Calculated properties

We ran r2SCAN meta-GGA on H2NaO4V (#7) and found that its total magnetic moment per atom is 0.00 μB/atom.